Simulation summary

When a neutral O vacancy defect (next to 1 Si and 2 Ti) in TiSiO4 (Pnc2) (24-atom host supercell, chemical potentials taken from the elemental phases) is calculated with DFT (PBE), the energy of formation is 5.46 eV.
We ran DFT (PBEsol) on a neutral Li interstitial in body-centered tetragonal ZnO (32-atom host supercell, chemical potentials taken from the elemental phases) and found that its energy of formation is -0.62 eV.
We ran DFT (PBEsol) on neutral antisite Zn on the Cu sublattice (site 3 of 3) in CuZnO2 (P3m1) (48-atom host supercell, chemical potentials taken from the elemental phases) and found that its energy of formation is -1.86 eV.
We ran PET-MAD-S 1.6 (machine-learned potential) on a neutral C vacancy defect in Si5C (Imm2) (30-atom cell, Si-rich growth conditions) and found that its energy of formation is 2.41 eV.
When neutral antisite W on the Ta sublattice in TaWMoP3 (Amm2) (30-atom host supercell, chemical potentials taken from the elemental phases) is calculated with DFT (PBEsol), the energy of formation is 1.04 eV.
We ran DFT-LDA on a neutral Li vacancy defect in LiAg3O2 (Ibam) (24-atom host supercell, chemical potentials taken from the elemental phases) (remark: doubtful: it includes the strain energy of another functional's geometry) and found that its energy of formation is 4.04 eV.
When a neutral Fe vacancy in bcc Fe (Im-3m) (32-atom cell, from the pure elements) is calculated with SevenNet-0 (machine-learned potential), the energy of formation is 1.34 eV. When Fe (Im-3m) is measured, the vacancy formation energy is 154 kJ/mol, or 1.6 eV.
When a neutral Si interstitial in orthorhombic PtSi (Pnma) (32-atom cell, Si-rich) is calculated with r2SCAN meta-GGA, the energy of formation is 5.20 eV.
We ran r2SCAN meta-GGA on a neutral Li interstitial in La2ReO5 (P4/n) (32-atom cell, from the pure elements) (remark: doubtful: it includes the strain energy of another functional's geometry) and found that its energy of formation is -0.21 eV.
When a neutral Mo vacancy (site 1 of 2) in W2Mo2S5Se3 (P3m1) (36-atom cell, from the pure elements) is calculated with PET-OMat-S+D3(BJ) (machine-learned potential), the energy of formation is 6.25 eV.
We ran DFT (PBE) on a neutral Sn-on-Si antisite (site 4 of 5) in SnSi5C6 (P3m1) (48-atom cell, from the pure elements) and found that its energy of formation is 2.63 eV.
When a neutral C vacancy (site 6 of 6) in TaSiC2 (P3m1) (36-atom cell, from the pure elements) is calculated with MACE-MPA-0 (machine-learned potential), the energy of formation is 1.29 eV.
We ran MACE-MPA-0 (machine-learned potential) on a neutral W vacancy defect in ordered W0.5Mo0.5Si2 (P21/m) (24-atom host supercell, chemical potentials taken from the elemental phases) and found that its energy of formation is 2.91 eV.
We ran r2SCAN meta-GGA on a neutral B interstitial in β′-ZnAg (Pm-3m) (32-atom cell, Ag-rich) (remark: doubtful: it includes the strain energy of another functional's geometry) and found that its energy of formation is 2.37 eV.
We ran PET-OMat-S (machine-learned potential) on a neutral He interstitial in gray As (R-3m) (32-atom host supercell, chemical potentials taken from the elemental phases) and found that its energy of formation is 1.00 eV.
When a neutral Sn vacancy in Na2HgSn (F-43m) (32-atom cell, from the pure elements) is calculated with PET-OMAD-S (machine-learned potential), the energy of formation is 0.65 eV.
When a neutral Sn-on-Se antisite (next to 3 Sn) in SnPtSe4 (P-3m1) (24-atom cell, from the pure elements) is calculated with PET-MAD-S 1.6 (machine-learned potential) (remark: doubtful: it includes the strain energy of another functional's geometry), the energy of formation is 1.90 eV.
We ran SevenNet-0 (machine-learned potential) on neutral antisite Zn on the Cd sublattice in ordered Cd0.25Zn0.75O (P3m1) (32-atom host supercell, chemical potentials taken from the elemental phases) and found that its energy of formation is -1.10 eV.
We ran MACE-MPA-0+D3(BJ) (machine-learned potential) on a neutral Cu interstitial in InGa2Al3As6 (Pm) (24-atom cell, from the pure elements) and found that its energy of formation is 1.22 eV.
When a neutral Si vacancy in SiGe (Pmma) (under +3% of biaxial strain in the (010) plane ({110} on the underlying cubic axes), 32-atom cell, Si-rich) is calculated with DFT (PBEsol), the energy of formation is 3.20 eV.
We ran DFT (PBEsol) on a neutral O vacancy defect (site 5 of 6) in ordered Mg0.5Zn0.5O (P3m1) (36-atom host supercell, chemical potentials taken from the elemental phases) and found that its energy of formation is 5.43 eV.
We ran PET-OMat-S (machine-learned potential) on a neutral H interstitial in ordered Hf0.25Zr0.25Ti0.5O2 (P2) (36-atom host supercell, chemical potentials taken from the elemental phases) and found that its energy of formation is 0.22 eV.
We ran DFT-LDA on a neutral Si vacancy defect (site 4 of 4) in Ge2Si (P3m1) (48-atom cell, Ge-rich growth conditions) (remark: doubtful: it includes the strain energy of another functional's geometry) and found that its energy of formation is 2.21 eV.
When a neutral In vacancy (site 2 of 2) in In2GaAl3N6 (Cm) (36-atom cell, from the pure elements) is calculated with DFT (PBEsol), the energy of formation is 6.02 eV.